Calculated properties

* monoclinic As2Se3 (C2/m, #12), substitutional O on the Se site, at the 4i position with 3 As nearest neighbours at 2.64 Å on average: DFT-HSE06 distance from the O atom to its nearest neighbour, As (charge 0) 1.69 Å, displacement of the O atom from the lattice site (charge 0) 0.68 Å, distance from the O atom to its nearest neighbour, As (charge -2) 1.66 Å, displacement of the O atom from the lattice site (charge -2) 0.65 Å
* the gas-phase dissociative electron attachment e⁻ + Nb(OEt) → Nb⁻ + OEt: CCSD(T)//ωB97X-D3(BJ) (remark: not checked against measurements; an atom's spin-orbit lowering may be too small; a structure keeps a stray imaginary mode) thermochemical threshold energy at 0 K 3.47 eV